SevenNet-l3i5+D3(BJ) (machine-learned potential) gives Cu2InAlO4 in P-3m1 (at 4.5 GPa) an atomic volume of 11.5 Å^3/atom. DFT-PBEsol gives CdZn₅O₆ in Pmm2 an electron band mass of 0.09 m0.